{"formula": "metal-insulator-metal stack (amorphous HfO₂, TiN(001) electrodes, O excess of 5.2 atoms/nm²)", "case": "Ti atom (bonded to 5 N at 2.00 to 2.13 Å and 1 F at 2.17 Å; bonded to the added F; 4.1 Å into the electrode from the electrode's other outer plane) at interstitial F (2.3 Å into the electrode from the electrode's outer plane) in a stack", "xc": "LAK ΔSCF on r2SCAN geometries", "remark": "atoms' shifts narrowly missed their lab check; one small model of the interface; the stack has a lower, rebuilt form; includes a wider rearrangement of the stack; atoms move off their sites; a lower structure may be missing", "Ti 2p chemical shift relative to the same atom in the absence of the defect [eV]": -0.09}